[r2SCAN+U+rVV10] monoclinic CuCdBr4 (copper cadmium bromide) in P2_1/c: formation energy per atom = -0.72 eV atom⁻¹